Within DFT-LDA, aluminum-site zirconium (Zr(Al)) (site 1 of 2) in D022 vanadium trialuminide (sublattice concentration 1/27) (remark: doubtful: the average over energy may be far from the value at the Fermi level itself, and can even change the other way) is found to have an electronic DOS in a window of about ±0.4 eV centered on the Fermi energy of 0.378 states/eV per atom.
Within r2SCAN+D3(BJ), the (100) surface of Rh5Ge2Si in Pbam (10.7 Å film) is found to have an electronic DOS in a window of about ±0.2 eV centered on the Fermi energy of 0.643 states/eV per atom.
Within vdW-DF3-opt2, the (0 1 0) ClF2NaSn surface in P21/m (9.9 Å thick) (remark: doubtful: it includes the strain energy of another functional's geometry) is found to have a specific surface energy of 0.32 J m⁻².
Aluminum-site mercury (Hg(Al)) (site 1 of 2) in Al4C5Zr2 in R-3m (doped with 25% mercury) was studied in DFT (PBEsol), where its electronic DOS in a window of about ±0.4 eV centered on the Fermi energy equals 0.205 states/eV per atom.
Within DFT (PBEsol), NaGaSi in P63/mmc is found to have a lowest zone-center optical phonon frequency (negative if imaginary) of 50.04 cm-1.
BiCo2O6 in P-31m was studied in r2SCAN meta-GGA, where its net magnetization equals 0.15 μ_B/atom.
Within r2SCAN meta-GGA, GaKPo2 in I4/mcm is found to have a V/N of 35.1 A^3/atom.
the (1 0 0) Ga2GeMgO6 surface in C2/c (8.3 Å thick) was studied in DFT-LDA, where its computed lowest direct band-gap energy E_dir equals 2.509 eV.
Within r2SCAN+SOC, the (1 1 0) AlIrLiTa surface in F-43m (19.4 Å thick) (remark: doubtful: it includes the strain energy of another functional's geometry) is found to have a specific surface energy of 2.47 J m⁻².
Within HISS, neutral antisite cobalt on the silicon sublattice (Co(Si)) (site 2 of 3) in Ca2CoPt3Si4 in P-4m2 (30 atoms/cell) (remark: doubtful: the cells may be in different spin or electronic states, so their differences needn't come from the stated change) is found to have an electronic DOS in a window of about ±0.4 eV centered on the Fermi energy of 0.338 states/eV per atom, a spin polarisation in the vicinity of the Fermi level of -0.49 %, a net spin magnetisation per cell of 8.356 μB and a maximum local spin moment of 2.553 μB.
Within r2SCAN meta-GGA, CsHgNaTe2 in C2/m is found to have a lattice parameter along the a axis of 7.104 Å, a lattice constant b of 16.26 Å and a c of 6.990 Å.
Within HISS, the (0 1 0) Ag5Al surface in Cmmm (12.1 Å thick) is found to have a workfunction of 4.07 eV.